DFT results

At the r2SCAN+rVV10 level, yellow-phase CsSnI3 [Pnma] shows a formation energy relative to the convex hull of 0.0 meV atom⁻¹, a cohesion energy of 2.79 eV/atom, a theoretical density of 4.84 g/cc and a spin-orbit-corrected formation energy per atom of -1.053 eV/atom.